Computed values

Crystal; Case; Functional; Remark; Initial-state Si 2p binding energy shift due to the defect, for a single atom 1.2 Å from the defect centre [eV]; Initial-state Si 2p binding energy shift due to the defect, for a single atom 1.5 Å from the defect centre [eV]; Initial-state O 1s binding energy shift due to the defect, for a single atom 2.2 Å from the defect centre [eV]; Initial-state O 1s core-level shift (CLS) in binding energy due to the defect for a single atom at 2.4 Å from its centre (lower in value of 2 inequivalent sites there) [eV]; Defect-induced initial-state O 1s binding-energy shift for one atom 2.4 Å from the defect center (higher-valued of 2 site types at that distance) [eV]; Initial-state O 1s core-level shift (CLS) in binding energy due to the defect for a single atom at 2.5 Å from its centre (lower in value of 2 inequivalent sites there) [eV]
SiO2 on Si(001) under 1.5% biaxial compression; "O vacancy (charge 0; 2.7 Å into the amorphous SiO2 from the interface; nearest its centre are Si at 1.2 Å, Si at 1.5 Å and O at 2.2 Å) in a stack"; PBEsol on HSE06 geometries; "atoms' shifts narrowly missed their lab check; one small model of the interface"; -0.12; -0.17; 0.07; 0.03; 0.10; -0.05